Relaxed structures from a DFT study of Pt on Al's site in YAl3N4 (Cm)

They can include metastable forms and reference structures, such as a clean host or a free molecule. Learned potentials proposed many of the starting structures, and made any amorphous part.

A periodic cell (Al26N36PtY9, charge +1, atomic moments summing to 1.6 μB), relaxed in r2SCAN with forces of up to 0.20 eV/Å left:
72
Lattice="0 -9.8123 0 9.1326 0 5.0285 -8.6343 -4.9061 5.0669" pbc="T T T"
N 0.156 -8.179 1.336
N 0.143 -4.909 1.349
N 0.154 -1.641 1.336
Al 1.871 -8.175 2.063
Al 1.857 -4.907 2.072
Al 1.869 -1.641 2.062
Al -1.345 -4.91 2.444
Al 4.587 -9.81 2.546
Al -1.334 -8.177 2.451
Al -1.334 -1.641 2.453
N -1.213 -9.815 3.421
N 4.678 -8.144 3.443
N -1.237 -6.546 3.447
N 4.714 -4.905 3.414
N -1.239 -3.275 3.447
N 4.677 -1.664 3.443
N 1.292 -8.188 3.914
N 1.291 -4.907 3.939
N 1.289 -1.626 3.912
N -4.621 -9.814 3.964
N -4.637 -6.522 3.981
N -4.64 -3.294 3.979
N 7.051 -9.814 4.112
Al 0.402 -9.813 4.434
Al 0.413 -6.559 4.396
Al 0.411 -3.257 4.394
Al -5.508 -11.443 4.488
Al -5.507 -8.184 4.489
Al 6.266 -8.11 4.499
Al -5.541 -4.909 4.478
Al 6.319 -4.908 4.453
Al 6.265 -1.705 4.498
Y -2.698 -9.807 5.034
Y 9.078 -9.817 5.047
Y 3.223 -4.912 5.037
Y 3.179 -11.461 5.053
Y -8.625 -11.446 5.062
Y 3.184 -8.172 5.055
Y -2.703 -6.507 5.086
Y -2.707 -3.292 5.085
N 0.231 -12.893 6.409
N -2.568 -11.456 6.384
N 3.36 -9.817 6.38
N -2.568 -8.157 6.384
N 0.23 -6.73 6.413
N 3.39 -6.538 6.391
N 3.39 -3.283 6.389
N -5.815 -11.445 6.51
N 0.11 -9.811 6.498
N -5.814 -8.183 6.51
N 6.028 -8.167 6.514
N -5.773 -4.908 6.507
N -2.478 -4.899 6.549
N 6.04 -4.908 6.494
N 6.03 -1.65 6.514
Al -0.864 -11.405 7.131
Al 5.064 -9.815 7.123
Al -0.865 -8.217 7.132
Al 5.082 -6.534 7.135
Al 5.081 -3.284 7.135
Pt -0.646 -4.902 7.281
Al -4.062 -11.435 7.496
Al 1.888 -9.813 7.499
Al -4.061 -8.187 7.496
Al 1.918 -6.594 7.483
Al 1.919 -3.222 7.483
N 1.877 -4.908 8.405
N 2.018 -11.439 8.492
N 2.019 -8.189 8.491
N -1.425 -11.445 8.999
N -1.426 -8.182 8.999
Y 0.508 -8.185 10.089

A periodic cell (Al26N36PtY9, charge +3), relaxed in r2SCAN with forces of up to 0.28 eV/Å left:
72
Lattice="0 -9.8123 0 9.1326 0 5.0285 -8.6343 -4.9061 5.0669" pbc="T T T"
N 0.121 -8.252 1.245
N 0.119 -1.569 1.245
N 0.128 -4.909 1.38
Al 1.834 -8.184 2.007
Al 1.832 -1.629 2.006
Al 1.856 -4.906 2.064
Al -1.344 -8.193 2.425
Al -1.38 -4.909 2.438
Al -1.344 -1.623 2.426
Al 4.35 -9.812 2.694
N -1.241 -9.814 3.401
N 4.608 -8.119 3.442
N 4.731 -4.905 3.376
N 4.603 -1.69 3.447
N -1.295 -6.564 3.463
N -1.299 -3.258 3.467
N 1.26 -8.198 3.839
N 1.254 -1.614 3.837
N -4.605 -9.811 3.942
N 6.755 -9.812 3.902
N 1.301 -4.905 3.936
N -4.544 -6.528 4.029
N -4.549 -3.284 4.03
Al 0.41 -6.574 4.31
Al 0.406 -3.241 4.309
Al 0.377 -9.812 4.377
Al 6.334 -4.906 4.435
Al -5.471 -11.439 4.492
Al -5.471 -8.184 4.493
Al 6.168 -8.009 4.54
Al -5.499 -4.908 4.509
Al 6.166 -1.803 4.542
Y -2.696 -9.807 5.017
Y 3.258 -4.91 5.04
Y 3.079 -11.498 5.09
Y -8.599 -11.435 5.063
Y -8.598 -8.196 5.06
Y 3.088 -8.137 5.087
Y -2.655 -6.407 5.192
Y -2.664 -3.398 5.196
N 3.363 -9.817 6.344
N 0.303 -12.898 6.36
N -2.56 -11.513 6.363
N -2.562 -8.103 6.364
N 0.298 -6.725 6.359
N 3.438 -6.518 6.416
N 3.439 -3.303 6.418
N -5.837 -11.443 6.485
N 0.114 -9.811 6.491
N -5.837 -8.181 6.485
N 6.033 -8.171 6.477
N -5.732 -4.907 6.518
N 6.055 -4.908 6.466
N 6.034 -1.646 6.479
Pt -0.454 -4.902 6.682
Al -0.848 -11.387 7.124
Al 5.063 -9.815 7.102
Al -0.85 -8.232 7.123
Al 5.13 -6.528 7.166
Al 5.13 -3.287 7.17
Al -4.105 -11.426 7.463
Al 1.924 -9.813 7.509
Al -4.105 -8.194 7.464
Al 2.023 -6.562 7.562
N -2.033 -4.913 7.628
Al 2.027 -3.254 7.568
N 2.049 -11.437 8.493
N 2.05 -8.187 8.49
N 2.009 -4.909 8.534
N -1.413 -11.464 8.979
N -1.415 -8.159 8.979
Y 0.283 -4.91 9.935

A periodic cell (Al26N36PtY9, charge -1), relaxed in r2SCAN with forces of up to 0.11 eV/Å left:
72
Lattice="0 -9.8123 0 9.1326 0 5.0285 -8.6343 -4.9061 5.0669" pbc="T T T"
N 0.146 -8.185 1.282
N 0.171 -4.874 1.331
N 0.134 -1.566 1.257
Al 1.86 -8.18 2.03
Al 1.846 -1.587 2.022
Al 1.877 -4.879 2.069
Al -1.315 -8.16 2.438
Al -1.305 -4.881 2.447
Al -1.307 -1.612 2.44
Al 4.495 -9.823 2.592
N -1.21 -9.786 3.428
N -1.19 -6.519 3.432
N 4.711 -4.92 3.43
N -1.185 -3.246 3.431
N 4.612 -8.125 3.49
N 4.602 -1.701 3.516
N 1.285 -1.567 3.833
N 1.292 -8.173 3.855
N 1.335 -4.872 3.922
N -4.605 -9.805 3.977
N -4.588 -6.525 4.003
N -4.529 -3.273 4.041
N 7.187 -3.308 3.97
N 6.928 -9.814 4.121
Al 0.409 -9.783 4.415
Al 0.456 -6.533 4.381
Al 0.448 -3.203 4.434
Al -5.47 -11.454 4.498
Al -5.479 -8.171 4.504
Al 6.236 -8.124 4.492
Al -5.49 -4.886 4.509
Al 6.332 -4.933 4.46
Al 6.228 -1.702 4.521
Y 3.083 -11.481 5.113
Y -8.606 -11.418 5.052
Y -2.685 -9.847 5.053
Y 3.121 -8.154 5.09
Y -2.663 -6.538 5.102
Y 3.243 -4.896 5.067
Y -2.575 -3.348 5.16
N 0.369 -12.749 6.329
N 0.353 -6.79 6.32
N -2.543 -11.478 6.423
N 3.377 -9.811 6.391
N -2.587 -8.204 6.398
N 3.445 -6.522 6.409
N 3.446 -3.294 6.441
N -5.809 -11.432 6.505
N 0.121 -9.776 6.52
N -5.813 -8.158 6.504
N 6.042 -8.158 6.537
N -5.792 -4.888 6.516
N 6.076 -4.911 6.513
N -2.671 -4.945 6.587
N 6.045 -1.646 6.558
Al -0.782 -11.438 7.101
Al 5.084 -9.811 7.132
Al -0.857 -8.179 7.137
Al 5.125 -6.53 7.16
Al 5.128 -3.275 7.184
Pt -0.895 -5.512 7.316
Al -4.06 -11.449 7.511
Al 1.898 -9.805 7.513
Al -4.07 -8.186 7.523
Al 1.981 -6.538 7.516
Al 1.885 -3.239 7.457
N 2.056 -11.438 8.505
N 2.053 -8.17 8.495
N 2.033 -4.887 8.483
N -1.41 -11.467 9.004
Y 0.378 -14.676 9.966
Y 0.507 -8.152 10.066

A periodic cell (Al26N36PtY9, charge -1, atomic moments summing to 1.6 μB), relaxed in r2SCAN with forces of up to 0.15 eV/Å left:
72
Lattice="0 -9.8123 0 9.1326 0 5.0285 -8.6343 -4.9061 5.0669" pbc="T T T"
N 0.123 -8.22 1.26
N 0.175 -4.905 1.313
N 0.122 -1.593 1.26
Al 1.824 -8.203 2.027
Al 1.824 -1.608 2.025
Al 1.878 -4.905 2.054
Al -1.327 -8.181 2.423
Al -1.31 -4.907 2.417
Al -1.326 -1.629 2.423
Al 4.438 -9.811 2.565
N -1.228 -9.811 3.425
N -1.182 -6.537 3.395
N 4.726 -4.906 3.392
N -1.184 -3.276 3.394
N 4.608 -8.126 3.495
N 4.607 -1.684 3.496
N 1.272 -8.2 3.86
N 1.342 -4.904 3.913
N 1.269 -1.611 3.858
N -4.614 -9.812 3.974
N -4.571 -6.537 4
N -4.572 -3.276 4.002
N 6.952 -9.811 4.123
Al 0.394 -9.811 4.408
Al 0.44 -6.548 4.403
Al 6.34 -4.906 4.424
Al 0.438 -3.264 4.403
Al -5.481 -11.458 4.486
Al -5.483 -8.167 4.486
Al 6.235 -8.142 4.502
Al -5.487 -4.907 4.516
Al 6.234 -1.668 4.501
Y 3.263 -4.909 5.035
Y 3.106 -11.478 5.086
Y -2.695 -9.815 5.062
Y 3.111 -8.155 5.088
Y -2.624 -6.494 5.086
Y -2.622 -3.317 5.086
N 0.318 -12.871 6.358
N -2.555 -11.47 6.402
N 3.375 -9.817 6.383
N -2.556 -8.155 6.4
N 0.319 -6.755 6.357
N 3.43 -6.519 6.4
N 3.431 -3.299 6.401
N -5.819 -11.455 6.495
N 0.129 -9.812 6.498
N -5.818 -8.169 6.495
N 6.026 -8.16 6.542
N -5.846 -4.905 6.527
N -2.835 -4.907 6.476
N 6.068 -4.907 6.479
N 6.029 -1.653 6.542
Al -0.824 -11.451 7.113
Al 5.079 -9.814 7.127
Al -0.825 -8.174 7.113
Pt -0.864 -4.912 7.068
Al 5.111 -6.534 7.153
Al 5.112 -3.279 7.154
Al -4.063 -11.46 7.499
Al 1.904 -9.814 7.506
Al -4.062 -8.164 7.5
Al 1.933 -6.54 7.479
Al 1.933 -3.275 7.481
N 2.043 -11.454 8.482
N 2.043 -8.173 8.48
N 2.056 -4.908 8.477
N -1.421 -11.461 8.995
N -1.423 -8.162 8.995
Y 0.384 -4.907 9.937
Y 0.518 -11.45 10.069
Y 0.518 -8.173 10.066

A periodic cell (Al26N36PtY9, charge -3), relaxed in r2SCAN with forces of up to 0.26 eV/Å left:
72
Lattice="0 -9.8123 0 9.1326 0 5.0285 -8.6343 -4.9061 5.0669" pbc="T T T"
N 0.12 -8.164 1.26
N 0.155 -4.831 1.268
N 0.12 -1.571 1.26
Al 1.831 -8.198 2
Al 1.851 -4.86 2.032
Al 1.821 -1.59 2.013
Al -1.355 -8.152 2.383
Al -1.323 -4.863 2.396
Al -1.328 -1.6 2.417
Al 4.502 -0.022 2.501
N -1.196 -6.498 3.322
N -1.23 -9.766 3.418
N -1.178 -3.242 3.393
N 4.604 -8.166 3.489
N 4.643 -4.957 3.458
N 4.613 -1.691 3.491
N 1.298 -8.198 3.815
N 1.272 -1.566 3.837
N 1.311 -4.872 3.877
N -4.507 -13.04 4.034
N -4.628 -9.793 3.973
N -4.539 -6.539 4.032
N 7.098 -3.39 4.003
N 6.973 -9.806 4.26
Al 0.429 -6.554 4.29
Al 0.389 -9.774 4.408
Al 0.437 -3.207 4.419
Al -5.478 -11.446 4.488
Al 6.23 -8.161 4.511
Al -5.491 -8.14 4.488
Al 6.268 -4.976 4.489
Al -5.42 -4.878 4.523
Al 6.254 -1.689 4.492
Y 3.1 -11.445 5.073
Y -2.71 -9.872 5.05
Y 3.097 -8.106 5.101
Y -2.543 -6.574 5.117
Y 3.174 -4.876 5.093
Y -2.55 -3.35 5.153
N 0.279 -6.896 6.131
N 0.35 -12.772 6.327
N -2.567 -11.478 6.449
N 3.353 -9.786 6.38
N -2.626 -8.269 6.421
N -2.77 -4.977 6.416
N 3.442 -3.236 6.406
N -5.832 -11.436 6.491
N 0.1 -9.796 6.537
N -5.822 -8.152 6.507
N 5.977 -8.137 6.548
N 3.354 -6.488 6.451
N -5.846 -4.896 6.509
N 6.021 -4.909 6.521
N 6.019 -1.64 6.572
Al -0.806 -11.456 7.111
Al 5.059 -9.801 7.127
Al -0.89 -8.177 7.146
Al 5.053 -6.517 7.193
Al 5.109 -3.251 7.182
Al -4.085 -11.477 7.521
Al 1.881 -9.784 7.511
Al -4.084 -8.202 7.536
Al 1.751 -6.473 7.499
Al 1.903 -3.219 7.457
Pt -0.747 -5.707 7.558
N 2.048 -11.416 8.498
N 2.038 -8.155 8.483
N 2.163 -4.811 8.484
N -1.446 -11.486 9.017
Y 0.471 -4.878 9.916
Y 0.443 -8.097 9.987
Y 0.502 -11.407 10.059

A periodic cell (Al26N36PtY9, charge -2, atomic moments summing to 0.8 μB), relaxed in r2SCAN with forces of up to 0.17 eV/Å left:
72
Lattice="0 -9.8123 0 9.1326 0 5.0285 -8.6343 -4.9061 5.0669" pbc="T T T"
N 0.138 -8.185 1.267
N 0.174 -4.863 1.31
N 0.128 -1.566 1.256
Al 1.848 -8.194 2.018
Al 1.836 -1.585 2.018
Al 1.875 -4.875 2.056
Al -1.32 -8.159 2.42
Al -1.302 -4.875 2.432
Al -1.313 -1.607 2.433
Al 4.501 -9.828 2.552
N -1.213 -9.78 3.429
N -1.176 -6.51 3.392
N 4.692 -4.933 3.443
N -1.171 -3.245 3.417
N 4.614 -8.142 3.496
N 4.607 -1.698 3.513
N 1.298 -8.186 3.838
N 1.284 -1.567 3.835
N 1.337 -4.869 3.906
N -4.514 -13.068 4.046
N -4.609 -9.798 3.983
N -4.561 -6.529 4.022
N 7.16 -3.333 3.99
N 6.938 -9.804 4.204
Al 0.405 -9.78 4.416
Al 0.457 -6.54 4.356
Al 0.451 -3.205 4.432
Al -5.466 -11.452 4.499
Al -5.479 -8.156 4.502
Al 6.237 -8.137 4.515
Al -5.457 -4.884 4.519
Al 6.315 -4.944 4.473
Al 6.241 -1.687 4.516
Y 3.093 -11.464 5.103
Y -2.687 -9.864 5.061
Y 3.114 -8.136 5.095
Y -2.608 -6.553 5.11
Y 3.225 -4.888 5.082
Y -2.552 -3.358 5.165
N 0.37 -6.835 6.248
N 0.37 -12.753 6.332
N -2.546 -11.483 6.44
N 3.372 -9.798 6.393
N -2.593 -8.234 6.413
N 3.429 -6.511 6.424
N 3.452 -3.27 6.431
N -5.812 -11.436 6.504
N 0.117 -9.779 6.531
N -5.812 -8.154 6.508
N -2.716 -4.969 6.511
N -5.814 -4.892 6.518
N 6.065 -4.907 6.522
N 6.022 -8.146 6.56
N 6.035 -1.644 6.574
Al -0.786 -11.443 7.111
Al 5.078 -9.804 7.136
Al -0.859 -8.156 7.147
Al 5.107 -6.522 7.18
Al 5.127 -3.264 7.191
Pt -0.853 -5.57 7.402
Al -4.063 -11.464 7.521
Al 1.895 -9.794 7.518
Al -4.067 -8.189 7.532
Al 1.907 -6.516 7.495
Al 1.899 -3.235 7.46
N 2.061 -11.43 8.505
N 2.051 -8.158 8.495
N 2.101 -4.863 8.478
N -1.42 -11.471 9.016
Y 0.41 -4.873 9.925
Y 0.49 -8.139 10.044
Y 0.524 -11.419 10.073

A periodic cell (Al26N36PtY9, atomic moments summing to 0.8 μB), relaxed in r2SCAN with forces of up to 0.26 eV/Å left:
72
Lattice="0 -9.8123 0 9.1326 0 5.0285 -8.6343 -4.9061 5.0669" pbc="T T T"
N 0.149 -8.169 1.326
N 0.151 -4.899 1.326
N 0.146 -1.637 1.326
Al 1.869 -8.18 2.05
Al 1.863 -4.902 2.057
Al 1.865 -1.63 2.05
Al -1.333 -4.903 2.432
Al -1.336 -8.163 2.451
Al -1.336 -1.648 2.455
Al 4.568 -9.813 2.571
N -1.217 -9.81 3.416
N -1.218 -6.531 3.435
N 4.721 -4.905 3.406
N -1.225 -3.28 3.444
N 4.646 -8.129 3.466
N 4.645 -1.681 3.473
N 1.295 -8.2 3.879
N 1.316 -4.903 3.911
N 1.289 -1.613 3.882
N -4.619 -9.813 3.97
N -4.614 -6.515 3.999
N -4.614 -3.3 4.002
N 6.971 -9.799 4.193
Al 0.403 -9.811 4.417
Al 0.434 -6.558 4.39
Al 6.334 -4.903 4.435
Al 0.428 -3.255 4.401
Al -5.501 -11.453 4.481
Al -5.501 -8.173 4.481
Al 6.246 -8.107 4.516
Al -5.544 -4.91 4.485
Al 6.248 -1.693 4.515
Y -2.69 -9.815 5.043
Y 9.03 -9.808 5.04
Y 3.232 -4.91 5.035
Y 3.142 -11.475 5.076
Y 3.148 -8.161 5.072
Y -2.662 -6.501 5.104
Y -2.663 -3.322 5.119
N 0.268 -12.885 6.342
N 0.272 -6.74 6.325
N -2.564 -11.468 6.389
N 3.371 -9.817 6.379
N -2.564 -8.16 6.387
N 3.403 -6.523 6.403
N 3.399 -3.3 6.409
N -5.812 -11.444 6.496
N 0.119 -9.814 6.494
N -5.811 -8.177 6.496
N 6.021 -8.15 6.543
N -5.784 -4.906 6.507
N 6.047 -4.905 6.49
N 6.023 -1.66 6.542
N -2.524 -4.921 6.594
Al -0.839 -11.444 7.109
Al 5.071 -9.813 7.13
Al -0.838 -8.183 7.104
Al 5.088 -6.526 7.152
Al 5.086 -3.287 7.154
Al 1.888 -6.579 7.449
Pt -0.688 -4.965 7.384
Al -4.063 -11.44 7.498
Al 1.891 -9.816 7.495
Al -4.061 -8.18 7.498
Al 1.879 -3.244 7.454
N 1.867 -4.915 8.418
N 2.023 -11.451 8.477
N 2.024 -8.181 8.473
N -1.424 -11.449 8.994
N -1.425 -8.168 8.992
Y 0.512 -11.445 10.075
Y 0.512 -8.17 10.07

A periodic cell (Al26N36PtY9, atomic moments summing to 2.4 μB), relaxed in r2SCAN with forces of up to 0.12 eV/Å left:
72
Lattice="0 -9.8123 0 9.1326 0 5.0285 -8.6343 -4.9061 5.0669" pbc="T T T"
N 0.136 -8.211 1.298
N 0.162 -4.908 1.343
N 0.135 -1.606 1.297
Al 1.84 -8.197 2.053
Al 1.867 -4.907 2.076
Al 1.839 -1.618 2.051
Al -1.329 -8.187 2.437
Al -1.327 -4.908 2.438
Al -1.329 -1.627 2.436
Al 4.495 -9.811 2.531
N -1.222 -9.814 3.436
N -1.202 -6.544 3.421
N 4.716 -4.905 3.417
N -1.203 -3.272 3.419
N 4.651 -8.145 3.47
N 4.65 -1.665 3.47
N 1.28 -8.194 3.903
N 1.311 -4.907 3.946
N 1.279 -1.619 3.901
N -4.621 -9.814 3.979
N -4.604 -6.544 3.992
N -4.605 -3.27 3.992
N 7.036 -9.812 4.089
Al 0.395 -9.813 4.436
Al 0.424 -6.559 4.409
Al 0.423 -3.257 4.406
Al -5.5 -11.447 4.5
Al -5.499 -8.179 4.5
Al 6.26 -8.135 4.493
Al -5.5 -4.907 4.511
Al 6.326 -4.907 4.452
Al 6.26 -1.677 4.493
Y 3.24 -4.912 5.048
Y 3.156 -11.462 5.07
Y -8.619 -11.448 5.065
Y -2.702 -9.809 5.06
Y -8.619 -8.181 5.064
Y 3.158 -8.171 5.072
Y -2.674 -6.524 5.067
Y -2.674 -3.281 5.066
N 0.256 -12.886 6.427
N -2.564 -11.458 6.408
N 3.365 -9.817 6.393
N -2.563 -8.161 6.408
N 0.258 -6.739 6.431
N 3.406 -6.537 6.397
N -2.733 -4.901 6.448
N 3.404 -3.284 6.396
N -5.821 -11.452 6.519
N 0.119 -9.813 6.51
N -5.819 -8.174 6.518
N 6.027 -8.171 6.526
N -5.821 -4.907 6.533
N 6.049 -4.907 6.497
N 6.028 -1.645 6.525
Al -0.853 -11.414 7.142
Al 5.069 -9.814 7.134
Al -0.853 -8.211 7.142
Al 5.095 -6.54 7.147
Pt -0.766 -4.911 7.058
Al 5.092 -3.276 7.148
Al -4.063 -11.45 7.51
Al 1.896 -9.815 7.514
Al -4.062 -8.172 7.51
Al 1.945 -6.561 7.513
Al 1.942 -3.257 7.512
N 2.028 -11.445 8.501
N 2.029 -8.184 8.501
N 2.043 -4.909 8.476
N -1.424 -11.45 9.01
N -1.425 -8.174 9.01
Y 0.44 -4.908 9.995

A periodic cell (Al26N36PtY9, charge +2, atomic moments summing to 0.8 μB), relaxed in r2SCAN with forces of up to 0.19 eV/Å left:
72
Lattice="0 -9.8123 0 9.1326 0 5.0285 -8.6343 -4.9061 5.0669" pbc="T T T"
N 0.116 -8.261 1.224
N 0.113 -1.557 1.222
N 0.128 -4.909 1.401
Al 1.829 -8.195 1.999
Al 1.826 -1.617 1.996
Al 1.85 -4.907 2.087
Al -1.338 -8.194 2.418
Al -1.339 -1.618 2.417
Al -1.378 -4.909 2.464
Al 4.386 -9.816 2.681
N -1.233 -9.812 3.396
N 4.599 -8.118 3.438
N 4.71 -4.909 3.397
N 4.589 -1.7 3.447
N -1.298 -6.574 3.474
N -1.3 -3.243 3.47
N 6.761 -9.821 3.822
N 1.264 -8.202 3.828
N 1.258 -1.604 3.822
N -4.605 -9.81 3.943
N -4.52 -6.526 4.049
N 1.29 -4.903 3.982
N -4.528 -3.284 4.046
Al 0.392 -3.211 4.349
Al 0.38 -9.809 4.383
Al 0.395 -6.6 4.358
Al 6.323 -4.909 4.447
Al -5.464 -11.445 4.499
Al -5.465 -8.175 4.498
Al 6.179 -8.035 4.501
Al -5.49 -4.908 4.498
Al 6.174 -1.785 4.508
Y -2.692 -9.809 5.008
Y 3.078 -11.5 5.087
Y -8.607 -11.433 5.072
Y -8.607 -8.197 5.07
Y 3.092 -8.131 5.083
Y 3.265 -4.908 5.075
Y -2.63 -3.403 5.244
Y -2.619 -6.403 5.255
N 3.357 -9.815 6.343
N 0.292 -12.773 6.365
N -2.571 -11.491 6.374
N -2.577 -8.133 6.379
N 0.277 -6.837 6.372
N 3.435 -6.531 6.439
N 3.437 -3.287 6.438
N -5.843 -11.441 6.495
N 0.118 -9.806 6.495
N -5.846 -8.185 6.495
N 6.038 -8.181 6.464
N -5.727 -4.907 6.516
N 6.054 -4.909 6.484
N 6.037 -1.636 6.469
Pt -0.362 -4.887 6.553
Al -0.839 -11.375 7.118
Al 5.061 -9.814 7.096
Al -0.844 -8.241 7.123
Al 5.134 -6.537 7.181
Al 5.134 -3.278 7.181
Al -4.111 -11.423 7.469
Al 1.917 -9.81 7.513
Al -4.115 -8.205 7.473
Al 1.974 -6.585 7.543
N -2.038 -4.945 7.515
Al 1.984 -3.227 7.551
N 2.053 -11.428 8.514
N 2.052 -8.192 8.511
N 2.009 -4.907 8.512
N -1.42 -11.452 8.981
N -1.424 -8.177 8.986
Y 0.264 -4.908 9.882

A periodic cell (Al26N36PtY9, charge -1), relaxed in r2SCAN with forces of up to 0.26 eV/Å left:
72
Lattice="0 -9.8123 0 9.1326 0 5.0285 -8.6343 -4.9061 5.0669" pbc="T T T"
N 0.15 -8.215 1.24
N 0.125 -1.556 1.215
N 0.18 -4.816 1.282
Al 1.842 -8.183 2.03
Al 1.819 -1.578 2.022
Al 1.861 -4.869 2.062
Al -1.319 -8.18 2.377
Al -1.3 -4.822 2.391
Al -1.303 -1.593 2.417
Al 4.518 -3.298 2.503
Al 4.452 -9.846 2.635
N -1.27 -6.495 3.268
N -1.214 -9.768 3.415
N -1.179 -3.219 3.417
N 4.582 -8.146 3.524
N 4.658 -4.943 3.483
N 4.563 -1.72 3.566
N 1.267 -11.361 3.832
N 1.264 -8.152 3.834
N 1.289 -4.878 3.894
N 7.136 -3.295 3.93
N -4.58 -9.819 3.991
N -4.684 -6.517 3.982
N -4.445 -13.041 4.099
N 6.914 -9.802 4.117
Al 0.357 -6.527 4.256
Al 0.393 -9.756 4.403
Al 0.451 -3.193 4.417
Al -5.454 -11.448 4.52
Al 6.225 -8.134 4.499
Al 6.3 -4.921 4.464
Al 6.204 -1.677 4.528
Al -5.441 -8.259 4.631
Al -5.418 -4.773 4.657
Y -8.605 -11.411 5.065
Y -2.671 -9.956 5.052
Y 3.071 -8.103 5.114
Y -2.638 -6.643 5.054
Y 3.168 -4.876 5.103
Y 3.051 -11.465 5.151
Y -2.471 -3.404 5.226
N -0.156 -6.83 6.014
N 0.397 -12.745 6.337
N 3.374 -9.771 6.395
N -2.723 -8.305 6.374
N 3.556 -6.494 6.402
N -2.532 -11.531 6.489
N -5.819 -11.43 6.511
N 0.121 -9.761 6.546
N 6.052 -8.17 6.527
N -2.825 -5.067 6.532
N 6.1 -4.85 6.493
N 3.467 -3.275 6.47
N -5.806 -14.69 6.571
N -5.827 -8.156 6.551
N 6.044 -1.625 6.565
Al -0.766 -11.44 7.142
Al 5.084 -9.797 7.129
Al -0.979 -8.211 7.086
Al 5.265 -6.502 7.098
Pt -0.988 -5.544 7.245
Al 5.15 -3.245 7.208
Al -4.075 -11.467 7.545
Al 1.916 -9.775 7.537
Al 1.92 -3.22 7.489
Al 2.698 -6.483 7.972
N 2.071 -11.414 8.521
N 2.144 -8.165 8.553
N 2.165 -4.809 8.573
N -1.416 -11.456 9.034
Y 0.373 -4.866 9.882
Y 0.481 -8.121 9.99

A periodic cell (Al26N36PtY9, charge -3), relaxed in r2SCAN with forces of up to 0.14 eV/Å left:
72
Lattice="0 -9.8123 0 9.1326 0 5.0285 -8.6343 -4.9061 5.0669" pbc="T T T"
N 0.107 -8.149 1.263
N 0.186 -4.86 1.272
N 0.106 -1.615 1.266
N 2.635 -9.808 1.5
Al 1.802 -8.187 2.017
Al 1.883 -4.88 2.029
Al 1.793 -1.616 2.032
Al -1.349 -8.166 2.39
Al -1.301 -4.881 2.392
Al -1.34 -1.62 2.405
Al 4.381 -9.83 2.476
N -1.171 -6.511 3.335
N -1.214 -9.791 3.421
N 4.674 -4.945 3.441
N -1.151 -3.262 3.377
N 4.656 -8.192 3.466
N 4.673 -1.656 3.457
N 1.299 -8.201 3.829
N 1.338 -4.882 3.875
N 1.293 -1.59 3.861
N -4.438 -12.978 3.992
N -4.61 -9.806 3.957
N -4.479 -6.635 3.978
N 7.147 -3.371 3.986
N 7.085 -9.792 4.204
Al 0.46 -6.556 4.309
Al 0.407 -9.791 4.418
Al 0.464 -3.224 4.421
Al -5.447 -11.458 4.465
Al -5.457 -8.162 4.47
Al 6.286 -8.178 4.493
Al 6.299 -4.961 4.475
Al 6.318 -1.655 4.453
Al -5.16 -4.899 4.685
Y -2.699 -9.865 5.049
Y 3.159 -11.45 5.053
Y 3.13 -8.134 5.069
Y -2.509 -6.576 5.125
Y 3.212 -4.894 5.075
Y -2.474 -3.329 5.163
N -3.453 -4.948 5.975
N 0.358 -6.876 6.161
N 0.336 -12.807 6.337
N 3.375 -9.797 6.368
N -2.578 -8.26 6.426
N 3.429 -6.519 6.407
N 3.457 -3.252 6.387
N -5.809 -11.451 6.493
N -2.538 -11.465 6.458
N 0.133 -9.802 6.529
N -5.804 -8.159 6.507
N 6.019 -8.164 6.516
N 6.057 -4.915 6.507
N 6.035 -1.637 6.527
Al -0.778 -11.445 7.116
Al 5.083 -9.809 7.114
Al -0.839 -8.165 7.14
Al 5.11 -6.549 7.172
Al 5.133 -3.248 7.169
Al -4.06 -11.486 7.514
Al 1.907 -9.799 7.498
Al -4.055 -8.186 7.52
Al 1.909 -6.491 7.508
Pt -0.639 -5.635 7.514
Al 1.941 -3.266 7.471
N 2.07 -11.437 8.479
N 2.063 -8.166 8.475
N 2.269 -4.857 8.517
N -1.425 -11.474 9.011
Y 0.526 -11.414 10.04
Y 0.483 -8.137 9.999
Y 0.59 -4.885 9.966

A periodic cell (Al26N36PtY9, charge +1), relaxed in r2SCAN with forces of up to 0.17 eV/Å left:
72
Lattice="0 -9.8123 0 9.1326 0 5.0285 -8.6343 -4.9061 5.0669" pbc="T T T"
N 0.15 -8.181 1.33
N 0.148 -4.906 1.326
N 0.147 -1.635 1.331
Al 1.866 -4.906 2.047
Al 1.863 -8.176 2.059
Al 1.862 -1.638 2.058
Al -1.34 -4.908 2.424
Al -1.336 -8.172 2.452
Al -1.335 -1.645 2.455
Al 4.527 -9.81 2.592
N -1.224 -9.814 3.424
N -1.228 -6.536 3.438
N 4.731 -4.905 3.39
N -1.233 -3.285 3.443
N 4.642 -8.126 3.465
N 4.639 -1.682 3.469
N 1.285 -8.189 3.905
N 1.323 -4.907 3.901
N 1.278 -1.627 3.903
N -4.621 -9.813 3.967
N -4.611 -6.518 3.995
N -4.615 -3.296 3.994
N 6.981 -9.812 4.116
Al 0.397 -9.813 4.42
Al 0.432 -6.538 4.375
Al 6.334 -4.907 4.434
Al 0.429 -3.28 4.376
Al -5.501 -11.451 4.48
Al -5.501 -8.175 4.481
Al 6.238 -8.109 4.514
Al -5.531 -4.909 4.504
Al 6.237 -1.704 4.516
Y -2.698 -9.808 5.046
Y 9.032 -9.814 5.043
Y 3.244 -4.912 5.021
Y 3.147 -11.474 5.079
Y 3.156 -8.16 5.079
Y -2.674 -6.48 5.094
Y -2.682 -3.327 5.097
N -2.556 -11.48 6.378
N 3.373 -9.817 6.383
N -2.559 -8.137 6.379
N 0.26 -6.633 6.365
N 3.407 -6.516 6.401
N 3.408 -3.306 6.4
N 0.263 -3.181 6.367
N -5.813 -11.447 6.494
N 0.118 -9.811 6.494
N -5.813 -8.178 6.494
N 6.028 -8.161 6.524
N -5.782 -4.908 6.524
N 6.054 -4.908 6.479
N 6.03 -1.656 6.527
N -2.551 -4.906 6.628
Al -0.851 -11.435 7.125
Al 5.074 -9.816 7.128
Al -0.854 -8.187 7.127
Al 5.096 -6.525 7.143
Al 5.096 -3.292 7.143
Pt -0.724 -4.909 7.314
Al -4.063 -11.442 7.489
Al 1.898 -9.813 7.498
Al -4.064 -8.18 7.491
Al 1.93 -6.552 7.485
Al 1.932 -3.263 7.487
N 2.02 -11.452 8.469
N 2.021 -8.174 8.468
N 1.905 -4.908 8.463
N -1.42 -11.461 8.993
N -1.422 -8.163 8.994
Y 0.517 -11.454 10.081
Y 0.516 -8.171 10.079
